Computed values

DFT-HSE06 predicts that pyrochlore La2Hf2O7 in Fd-3m has a net spin moment of 0.00 μB per atom.
r2SCAN+U predicts that Ni₄(PO₄)₃ in #14 (remark: the magnetic order is undecided) has a net spin moment of 0.16 μB per atom.
DFT-r2SCAN gives LaMnN3 in C2/m a net spin moment of 0.00 μB per atom.
DFT-r2SCAN predicts that SnAsTe₃ in #160 has a net spin moment of 0.00 μB per atom.